Calculated properties

Mo substituted on the Al site at the Al3Sc (L1₂) Σ3 (112)[1-10] symmetric tilt boundary, 0.61 solute atoms per nm²; RPBE (remark: not checked against measurements); segregation energy from the same sort of site in bulk Al3Sc (negative if bound) (most stable site): -0.57 eV